Calculated properties

monoclinic gallium oxide, Sb substitutional on Ga, octahedral Ga position, charge q = 0, defect density 1e20 cm⁻³
functional: PBEsol (partly with r²SCAN force constants) + T-matrix and Boltzmann transport
remark: the same calculation in r2SCAN missed its lab check
mean phonon-defect scattering rate from the force-constant change alone (1.5 THz): 16 ns⁻¹
mean phonon-defect scattering rate from the force-constant change alone (2 THz): 95 ns⁻¹
mean phonon-defect scattering rate from the force-constant change alone (3 THz): 69 ns⁻¹
mean phonon-defect scattering rate from the force-constant change alone (4 THz): 73 ns⁻¹
mean phonon-defect scattering rate from the force-constant change alone (6 THz): 68 ns⁻¹